Simulation summary

| Formula | Symmetry | System | Theory | Volume per atom [Å3/atom] |
|---|---|---|---|---|
| TeMoO6 | P4/mbm | external pressure of 10 GPa | PBEsol | 12 |